First-principles data

crystal  space group  functional  K_0 [GPa]
CaLaZnNbO6  No. 1  r2SCAN meta-GGA  155
Ni6Ga4AlTl  No. 139  HSE06 hybrid DFT  158